Simulation summary

MoP in Fm-3m; TPSS; electronic DOS in a window of about ±0.2 eV centered on the Fermi energy 1.202 states/eV per atom; avg. Fermi velocity v$_F$ 3.888 10⁵ m/s
orthorhombic Nb$_2$WMo in Cmm2; DFT (PBE); mean atomic volume 16.9 Å3/atom